Calculated properties

| compound | symmetry | case | method | remark | result | measured |
|---|---|---|---|---|---|---|
| F/NH-terminated β-Si<sub>3</sub>N<sub>4</sub>(0001) (6.0 F/nm², 6.0 NH/nm²) | - | etch step (*N)2(*NH)SiF + HF(g) + H2O(g) → (*N)2SiF2···*NH2 + H2O(g) (HF adding across the Si-N back bond (to *NH), with H2O as the proton's relay), 1.50 nm² cell | r2SCAN+rVV10 | one edge is a state of the slab's back | slab HOMO energy vs. vacuum before the reaction step -6.26 eV; slab conduction band minimum (CBM) including surface states, relative to vacuum, before reaction -1.67 eV; highest occupied energy level of the slab relative to vacuum after the reaction step and removal of any gaseous product -6.47 eV | - |
| amorphous HfO<sub>2</sub> with 6.7×10¹⁴ OH/cm² | - | reaction SiMe2(tBu)(NMe2) → SiMe2(tBu)* + NMe2* (with further changes of bonds; SiMe2(tBu)(NMe2) = (tert-butyl)(dimethylamino)dimethylsilane), 1.19 nm² cell | r2SCAN+rVV10 | one patch of a glass that a learned potential made; other bonds change too | d(Si–O) of the new bond in the product 1.63 Å; d(N–Hf) of the new bond in the product 2.43 Å | - |
| amorphous InGaZnO4 (cooled at 3 K/ps) | - | O atom (bonded to 2 In, 1 Ga and 1 Zn; 3.98 Å from the defect) at interstitial H (charge -1; as a hydroxyl; nearest metals Zn at 2.4 Å, Ga at 2.5 Å, In at 2.6 Å, In at 2.7 Å and Zn at 3.0 Å) | HSE06 on r2SCAN geometries | such values missed their lab check; a learned potential made the glass; it may ionize in a larger cell; metals trap two of the electrons, and in HSE06 such forms are almost never as stable as charge +1; includes a lasting rearrangement of the glass | ¹⁷O quadrupolar coupling constant C_Q 2.83 MHz | - |
| monoclinic (P21/c) ZrO2 with Y on 6.25% of the cation sites and compensating vacancies on 1.56% of the O sites | - | clamped to the polar phase's (111) plane at +2% biaxial strain, in its own lowest orientation, one quasi-random Zr30Y2O63 cell | r2SCAN+rVV10 | not checked against measurements | relative energy with respect to the ferroelectric Pca2_1 film 0.4 meV per formula unit | - |
| non-crystalline In–Ga–Zn oxide with [In]:[Ga]:[Zn] = 3:1:1 | - | O atom (bonded to 2 In and 1 Ga at 1.89 to 2.12 Å), defect-free, quenched sample 3 | LAK on r2SCAN geometries | such values missed their lab check; a learned potential made the glass | ¹⁷O quadrupolar coupling constant C_Q 3.18 MHz | - |
| Al in place of Hf paired with a vacancy of O at the head-to-tail 90° domain wall on (011) in polar orthorhombic (Pca21) HfO2 | - | a twin that exchanges b and c, by the operation (a,c,b), charge +1, defect at (0, 0, 0) and (0.25, -0.25, -0.25) of the non-polar parent's cell, 3-fold O site, one defect per 74 Å² of wall | HSE06 on r2SCAN+rVV10 geometries | not checked against measurements; the periodic cell distorts the wall's potential step; the wall slides freely from some places; uncorrected for its images' field, which can attract the wall | domain-wall binding energy of the defect (positive = bound) 0.862 eV | - |
| decomposition of surface-bound Al(CH<sub>3</sub>)Cl<sub>2</sub> to surface-bound Al(CH<sub>3</sub>)Cl and chlorine adatom on Mo(111) | - | - | rev-vdW-DF2 | this method missed its lab check | activation energy from the adsorbed reactant 0.27 eV; transition-state energy referenced to the vapor-phase reactant -3.28 eV | - |
| reaction cyclo[CH2CH2CH2CH2CH2]* → cyclo[CH2CH2CH2CH2CH]* + H* on N-terminated ε-TaN(10-11) | - | - | r2SCAN+rVV10//rev-vdW-DF2 | the same calculation in rev-vdW-DF2 missed its lab check | activation energy from the adsorbed reactant 0.30 eV; transition-state energy referenced to the vapor-phase reactant -0.62 eV | - |
| diamond cubic Si | Fd-3m | Co on Si's site, net spin 1 μB at charge 0 and 2 μB at charge -1 | DD-r2SCAN | may be a broken-symmetry spin state | ε(0/−) − E<sub>v</sub> 0.58 eV; E<sub>c</sub> − ε(0/−) 0.57 eV | Si (Fd-3m): defect level above the valence band = 0.39 eV (for Co, acceptor), defect level below the conduction band = 0.53 eV (for Co, acceptor, defect configuration uncertain, Hall effect or DLTS) |
| Ge in place of one Co atom 0.1 Å below the Co/Si-terminated CoSi(100) surface | - | - | rev-vdW-DF2 | - | perpendicular height of germanium measured from the outermost atoms of the clean surface 0.56 Å; Ge off-centering distance 0.65 Å; Ge–Si nearest-neighbour distance 2.47 Å; Ge–Co nearest-neighbour distance 2.70 Å; Bader charge on Ge 0.01 e; maximum displacement of the host atoms 0.23 Å | - |
| F on S's site beside a vacancy of S in the same plane in free-standing monolayer 2H-MoS2 | - | - | dielectric-dependent range-separated hybrid r2SCAN | such values missed their lab check | ε(+/0) − E<sub>v</sub> 1.10 eV; E<sub>c</sub> − ε(+/0) 1.66 eV; vacuum-aligned ε(+1/0) -5.56 eV; ε(0/−) − E<sub>v</sub> 2.22 eV; E<sub>c</sub> − ε(0/−) 0.53 eV; vacuum-aligned ε(0/-1) -4.43 eV | - |
| C11b MoSi2(110) roughened by a half-monolayer strip of its own atoms between two straight steps | - | steps about 11.8 Å apart, 106 Å² surface cell | LAK + Boltzmann transport | the same calculation in r2SCAN missed its lab check on pure metals | complement of the specularity parameter, 1 - p (0 for specular scattering) 0.241; surface-scattering contribution to the resistivity–thickness product per surface, thick-film limit, averaged over current directions 25.53 μΩ cm nm; Δρ·d per surface (thick-film limit, current along [1-1-1], parallel to the steps) 15.09 μΩ cm nm; added resistivity times thickness per surface of a thick film (current perpendicular to [1-1-1], across the steps) 35.75 μΩ cm nm | - |
| Si dangling bond (backed by three O) with added H near the interface of SiO2 on Si(001) (model 4) | - | 3.8 Å into the amorphous SiO2 from interface 1 | r²SCAN | one site in one model; a lower structure may be missing; the same calculation in HSE06 missed its lab check | energy change on passivation, with atoms exchanged with H<sub>2</sub> molecules and the Fermi level at the centre of the silicon band gap (negative if energy is released) -1.47 eV | - |
| non-crystalline In–Ga–Zn oxide with [In]:[Ga]:[Zn] = 10:1:1 | - | In atom (neighbours O at 2.06, 2.09, 2.10 and 2.18 Å; nearest metal In at 3.20 Å; 2.05 Å from the defect) at an O vacancy (charge +1; the missing O was bonded to 3 In; nearest metals In at 1.7 Å, In at 2.1 Å, In at 2.7 Å, In at 3.0 Å and In at 3.5 Å) | HSE06 on r2SCAN geometries | a learned potential made the glass; the structure isn't a minimum in HSE06; this form is never the stable one in HSE06 | s-orbital spin population in the atom's PAW sphere 0.015 electrons; n<sub>p</sub>↑ − n<sub>p</sub>↓ within the atomic PAW sphere 0.031 electrons; d-projected spin population within the atomic PAW sphere 0.013 electrons | - |
| Si<sub>2</sub>Cl<sub>6</sub> bound to hydroxylated bixbyite-phase Y<sub>2</sub>O<sub>3</sub>(111), areal density of bridging OH 3.1/nm² | - | coverage 0.52 per nm², intact | HSE06-D3//r2SCAN+rVV10 | not checked against measurements; partly dissociated, with a bond stretched by over 18%; at best metastable, as a reacted form is lower in r2SCAN+rVV10 | adsorbate binding energy E<sub>b</sub> (more negative = stronger binding) -3.20 eV | - |
| gas-phase ion-pair formation e⁻ + SeMe(SH) → Se(SH)⁻ + CH3⁺ + e⁻ | - | - | B2GP-PLYP-D3(BJ)//ωB97X-D3(BJ) | not checked against measurements | thermochemical threshold at 0 K 10.19 eV | - |